N2Te3O (Cc, monoclinic) by SOGGA11 → theoretical bandgap energy 0.00 eV
AlB2 (P6/mmm, hexagonal), +1% [11-20] uniaxial strain by HSE12s → D(E) averaged from about 0.2 eV below to about 0.2 eV above E_F 0.107 states/eV per atom, E(ε) − E(0) 1.488 meV/atom, σ_uniaxial (tensile > 0) 5.807 GPa
ScAl6GaN8 (P3m1, trigonal), under uniaxial strain of +3.6% in the [0001] direction, other dimensions fixed by PBEsol → median of the optical transition energies 7.479 eV, E(ε) − E(0) 14.49 meV/atom, σ_uniaxial (tensile > 0) 11.80 GPa
Tl2ZnF4 (I4/mmm), +1% biaxial strain in the (001) plane by HSE06 → cell parameter a 4.191 angstrom, cell parameter along the c axis 14.08 angstrom, calculated density 7.388 g/cm^3, mean nearest-neighbor separation 2.294 angstrom, min. Tl–1NN distance 2.938 angstrom, distance from thallium to the furthest atom in its first coordination sphere 2.984 angstrom; vs observed: unstrained Tl2ZnF4 (K2NiF4 type, I4/mmm): a = 4.105, c = 14.1 Å